Simulation summary

CH3 adsorbed on a (0001) ruthenium surface already carrying 6.9 CH3 per square nanometer, cell cross-section 1.02 nm^2; rev-vdW-DF2; shortest C–Ru bond length between adsorbate and surface: 2.30 Å; C–H bond distance in the adsorbate: 1.12 Å